Crystal, Symmetry, Case, Functional, Result, experiment
ordered Ba0.25Sr0.75Al2, "P3m1, #156", -, HISS+SOC, theoretical band gap 0.0 eV, -
gray tin (Sn), -, -, v2-sregTM, DOS within ~0.2 eV of EF 0.040 states/eV per atom, -
ordered Mg0.75Hg0.25S, "P-43m, #215", "biaxially strained by +3% in the (110) plane, cell otherwise fixed", PBEsol, static dielectric constant κ 10, -
TiMgO3, "R32, #155", same cell size and shape as MgHfO3, WC, theoretical band gap 1.6 eV, unstrained TiMgO3 (R-3): band gap = 3.7 eV (298 K)